First-principles data

PET-OMAD-S (machine-learned potential) gives MoTiHf2N4 [R3m] an elastic constant C44 of 166.8 GPa, a Poisson's ratio (Hill average) of 0.305, a longitudinal speed of sound in a polycrystal of 5.998 km/s, a transverse speed of sound in a polycrystal of 3.175 km/s and an elastic Debye temperature of 482.6 K.

MACE-MPA-0 (machine-learned potential) predicts that tetragonal calcium dioxide [I4/mmm] (remark: doubtful: the cell is unstable against strain in DFT) has an elastic constant C44 of 35.18 GPa, a Poisson's ratio (Hill average) of 0.255, a longitudinal speed of sound in a polycrystal of 6.393 km/s, a transverse speed of sound in a polycrystal of 3.665 km/s and an elastic Debye temperature of 517.9 K.

SevenNet-0 (machine-learned potential) gives LuLa3O6 [R-3] an elastic constant C44 of 38.71 GPa, a Poisson's ratio (Hill average) of 0.343, a longitudinal speed of sound in a polycrystal of 5.109 km/s, a transverse speed of sound in a polycrystal of 2.498 km/s and an elastic Debye temperature of 323.2 K.

GGA-PBE predicts that ZnHgSeTe [R3m] (remark: doubtful) has an elastic constant C44 of 14.28 GPa, a Poisson's ratio (Hill average) of 0.350, a longitudinal speed of sound in a polycrystal of 3.030 km/s, a transverse speed of sound in a polycrystal of 1.456 km/s and an elastic Debye temperature of 156.2 K.